When Ca4N2BrF (Pm, no. 6) is calculated with diffusion Monte Carlo on cohesion (with LDA's fixed nodes, against r2SCAN), the correction by diffusion Monte Carlo to the cohesive energy is -0.18 eV per atom. We ran r2SCAN+rVV10 on Ba2AgO2Cl (R-3m, no. 166) and found that its bulk modulus is 50 GPa.